Computed values

formula; system; theory; remark; result
slab model of the monoclinic Hf0.5Zr0.5O2 (-111) surface (P21/c, free-standing, 8 cation layers); alternate-plane Hf/Zr ordering, with in-plane lattice relaxation, areas of the bulk-truncated slab, bare surfaces; LDA on r2SCAN+rVV10 geometries; not checked against measurements; "surface energy per unit area (mean of both faces) 1.27 J/m2; energy with respect to the bulk monoclinic (P21/c) phase 217.3 meV per cation; absolute vacuum-level difference between the two surfaces 0.04 eV"
slab model of the monoclinic ZrO2 (100) surface (P21/c, free-standing, 4 cation layers); pristine surface; r2SCAN on r2SCAN+rVV10 geometries; not checked against measurements; "surface energy per unit area (mean of both faces) 1.72 J/m2; energy with respect to the bulk monoclinic (P21/c) phase 745.0 meV per cation; absolute vacuum-level difference between the two surfaces 0.02 eV"
slab model of the monoclinic HfO2 (-101) surface (P21/c, free-standing, 8 cation layers); 1 O replaced by 2 F apiece on each surface per 35 Å² cell; r2SCAN on r2SCAN+rVV10 geometries; not checked against measurements; "surface energy per unit area (mean of both faces, relative to the crystal and free HF and H2O at 0 K) 0.28 J/m2; E − E_ref (ref.: bulk monoclinic P21/c with isolated HF and H2O at 0 K) 75.8 meV per cation; total-energy change per oxygen atom of the bare film replaced by 2 F, with uptake of HF and release of H2O (exothermic if negative) -2.892 eV; absolute vacuum-level difference between the two surfaces 0.00 eV"